Simulation summary

Calculations on R-stacked bilayer H-MoTe2 in the AbA BcB configuration (P⊥ = 1 GPa, sites bottom → top, anions uppercase) with rev-vdW-DF2 with spin-orbit coupling (remark: not checked against measurements) yield a valence band splitting at the K point (top two bands) of 90 meV and an avg. ESP at upper-layer atoms minus avg. ESP at lower-layer atoms of -69.0 mV.
With rev-vdW-DF2 with spin-orbit coupling, we obtain for 3R-stacked bilayer WSe2 (AbA BcB) (P⊥ = 1 GPa, sites bottom → top, anions uppercase) (remark: not checked against measurements) a valence band splitting at the K point (top two bands) of 79 meV and an avg. ESP at upper-layer atoms minus avg. ESP at lower-layer atoms of -63.8 mV.